First-principles data

r²SCAN-D4//ωB97X-D3(BJ) predicts that the gas-phase dissociative ionization e⁻ + ScH(iPr)2 → Sc(iPr)2 + H⁺ + 2 e⁻ (remark: not checked against measurements) has a thermodynamic threshold (T = 0 K) of 16.80 eV.

CCSD(T)//ωB97X-D3(BJ) predicts that the gas-phase dissociative ionization e⁻ + Ti(iPr)Cl3 → TiCl3⁺ + iPr + 2 e⁻ (remark: not checked against measurements; some of this molecule's thresholds have a large triples correction) has a thermodynamic threshold (T = 0 K) of 11.12 eV.

PBE0-D3(BJ)//ωB97X-D3(BJ) predicts that the gas-phase dissociative ionization e⁻ + Mg(EtCp)(NH2) → Mg(EtCp) + NH2⁺ + 2 e⁻ (remark: not checked against measurements) has a thermodynamic threshold (T = 0 K) of 14.49 eV.

CCSD(T)//ωB97X-D3(BJ) predicts that the gas-phase dissociative electron attachment e⁻ + GeCl2(NHMe2) → GeCl2⁻ + HNMe2 (remark: not checked against measurements) has a thermodynamic threshold (T = 0 K) of -0.23 eV.

ωB97M-V//ωB97X-D3(BJ) gives the gas-phase dissociative electron attachment e⁻ + SbCl3(PMe3) → SbCl2(PMe3)⁻ + Cl (remark: not checked against measurements) a thermodynamic threshold (T = 0 K) of 1.21 eV.

PBE0-D3(BJ)//ωB97X-D3(BJ) predicts that the gas-phase dissociative electron attachment e⁻ + MgCp(SiMe3) → Mg(SiMe3)⁻ + Cp (remark: not checked against measurements) has a thermodynamic threshold (T = 0 K) of 2.63 eV.

CCSD(T)//ωB97X-D3(BJ) predicts that the gas-phase dissociative ionization e⁻ + SiPhCl2 → SiCl2 + Ph⁺ + 2 e⁻ (remark: not checked against measurements) has a thermodynamic threshold (T = 0 K) of 10.71 eV.

B2GP-PLYP-D3(BJ)//ωB97X-D3(BJ) gives the gas-phase ion-pair formation e⁻ + NbPhCl4 → NbCl4⁻ + Ph⁺ + e⁻ (remark: not checked against measurements) a thermodynamic threshold (T = 0 K) of 8.03 eV.

CCSD(T)//ωB97X-D3(BJ) predicts that the gas-phase dissociative ionization e⁻ + CuH(vtms) → Cu(vtms) + H⁺ + 2 e⁻ (vtms: vinyltrimethylsilane) (remark: not checked against measurements) has a thermodynamic threshold (T = 0 K) of 17.21 eV.

CCSD(T)//ωB97X-D3(BJ) gives the gas-phase dissociative electron attachment e⁻ + AsCl2(OiPr) → AsCl2 + OiPr⁻ (remark: not checked against measurements) a thermodynamic threshold (T = 0 K) of 1.56 eV.

r²SCAN-D4//ωB97X-D3(BJ) predicts that the gas-phase dissociative electron attachment e⁻ + WCl5(NHtBu) → WCl5 + NHtBu⁻ (remark: not checked against measurements) has a thermodynamic threshold (T = 0 K) of 1.61 eV.

CCSD(T)//ωB97X-D3(BJ) predicts that the gas-phase ion-pair formation e⁻ + Sc(tBu)Cl2 → ScCl2⁻ + tBu⁺ + e⁻ (remark: not checked against measurements; spin-contaminated) has a thermodynamic threshold (T = 0 K) of 8.10 eV.